Calculations on ScNbSi$_2$ (Pmn2$_1$) with PET-OMat-S+D3(BJ) (machine-learned potential) (remark: without LO-TO splitting) yield a maximum zone-center phonon frequency (no LO-TO splitting) of 428 1/cm.